Calculated properties

Q: What does r2SCAN ΔSCF on r2SCAN+rVV10 geometries give for a Cl atom (bonded to 3 Ru of the surface) of reacted SiHCl3 (split into Cl2Si (on Ru), H (on Ru) and Cl (on Ru)) on adsorbate-free Ru(0001) (surface coverage 0.99 nm⁻²) (remark: its lab check passed, but had no case like this; other products may be lower)?
A: The chlorine 2p3/2 electron binding energy below the Fermi level after calibration against a single experimental peak is 198.79 eV.

Task: estimate the LAK ΔSCF on r2SCAN geometries result for an O atom (neighbours In at 2.08 Å (which has 4 O), In at 2.09 Å (5 O), In at 2.21 Å (6 O); 2.28 Å from the defect) at an O vacancy (charge +2; the missing O was bonded to 4 In; nearest metals In at 2.3 Å, In at 2.3 Å, In at 2.6 Å, In at 2.6 Å and In at 3.3 Å) in a-In–Ga–Zn–O with cation ratio In:Ga:Zn = 4:2:3 (remark: not checked against measurements; a learned potential made the glass; without the cell's charged background, about 0.2 eV higher per unit of positive charge).
Answer: ΔBE(O 1s) relative to the O mean in the defect-free film 0.07 eV

Q: What does PBE0-D3(BJ) on r2SCAN+rVV10 geometries give for the reaction Si-N + CH3OH → Si-OCH3 + H-N of one molecule with one Si-N bond in a-SiN:H with 20 at.% H (Si44N62H26 model) (at one 1.79 Å bond picked for a low transition state, with the attacked Si bonded to 1 H and 3 N, and the leaving N to 1 H and 2 Si at angles of 119° and 126° to the bond) (remark: barely checked against measurements; the glass is a bond-switching model; probably about 0.2 eV too low, to judge by coupled cluster on molecules)?
A: The E_act with respect to the molecule's most favorable state next to the bond is 0.41 eV.

Q: What does DD-r2SCAN give for the H-N pair (H_i–N_i) in monoclinic HfO2 in P2_1/c (net magnetization 0 μB (q = 0), 1 μB (q = -1)) (remark: one charge is never the lowest (negative U))?
A: The acceptor level (0/1-) above Ev is 4.20 eV and the acceptor level (0/1-) below Ec is 2.38 eV.

Task: estimate the r2SCAN+rVV10 result for a free-standing (011) film of 8 cation layers cut from monoclinic (P21/c) ZrO2 (with 1 H2O taken up on each face per 38 Å² cell) (remark: not checked against measurements).
Answer: relative energy ΔE taking the bulk m-phase (P21/c) and isolated H2O at 0 K as zero 256.3 meV per cation

Task: estimate the r2SCAN + a wind-force scattering model result for the jump of one solute Zn atom into a neighboring Nb vacancy in Nb in Im-3m (2.86 Å jump with fractional vector 0.5, 0.5, 0.5) (remark: this method missed its lab check; its sign is often wrong in transition metals).
Answer: electron-wind parameter K = ρZ_wind for I ∥ jump vector, counted negative when the wind drives the atom along the electron flow 49 micro-ohm cm

Q: What does harmonic transition-state theory on RPBE//rev-vdW-DF2 give for the reaction SiCl2* → SiCl* + Cl* on Ni/Si-terminated NiSi(111) precovered with 3.5 Cl per nm² (slab area 1.16 × 10⁻¹⁴ cm² per cell) (remark: the saddle has no imaginary mode on a rigid slab; the surface itself rearranges; the layer rearranges into a higher form than its reference, and a lower one may exist)?
A: The log10 kf(200 °C) in s⁻¹ is 7.4, the log10 kf(300 °C) in s⁻¹ is 8.3, the log10 kf(400 °C) in s⁻¹ is 8.9 and the 300 °C reverse rate constant per site at unit coverages, log10(k/s⁻¹) is 3.1.

Q: What does r2SCAN-D4//ωB97X-D3(BJ) give for the gas-phase ion-pair formation e⁻ + GaCl2(NEt2) → GaCl2⁻ + NEt2⁺ (rearranged) + e⁻ (remark: not checked against measurements)?
A: The thermochemical threshold at 0 K is 5.19 eV.

Task: estimate the HSE06 on r2SCAN geometries result for F-43m SiGe containing 8.7×10²⁰ cm⁻³ of P_Ge defects (3.7% of Ge sites) (atomically ordered alloy, neutral dopants on a regular lattice, r2SCAN cell of the dopant-free crystal, SOC off) (remark: this method missed its lab check; the Fermi level is uncertain).
Answer: EF − E_VBM 1.325 eV

Task: estimate the r2SCAN+rVV10 result for a neutral C atom on P's site in mixed-dimer (2×4) reconstruction of clean InP(001) (slab model with a 2.77 nm² lateral cell) (remark: a carrier lies partly on the slab's underside).
Answer: mean C–host bond length d_avg at a site in the third atomic layer 2.22 Å, mean length of the C atom's bonds to the host (in the fifth atomic layer) 2.21 Å and mean length of the C atom's bonds to the host (in the seventh atomic layer) 2.21 Å

Q: What does LDA give for layered hexagonal (held flat) Al0.67Sc0.33N with Gd on 12.5% of the cation sites (stress-free, one quasi-random Al26Sc16Gd6N48 cell) (remark: not checked against measurements)?
A: The lattice constant a is 3.492 Å and the unit-cell dimension along the c axis is 4.390 Å.

Q: What does r²SCAN give for an O atom (bonded to 4 Zn; 3.16 Å from the defect) at an O vacancy holding one H (charge +1; as H on metal; the missing O was bonded to 1 Ga and 2 Zn; nearest metals Ga at 1.7 Å, Zn at 1.9 Å, Zn at 2.9 Å, Ga at 3.4 Å and Zn at 3.4 Å) in a-In–Ga–Zn–O with cation ratio In:Ga:Zn = 1:1:4 (remark: not checked against measurements; a learned potential made the glass; without the cell's charged background, about 0.2 eV higher per unit of positive charge; with the core hole its sign may differ)?
A: The initial-state O 1s core-level binding energy shift relative to the O average in the defect-free film is -0.18 eV and the initial-state contribution to the O 1s binding energy shift, referenced to the same atom with no defect present is 0.15 eV.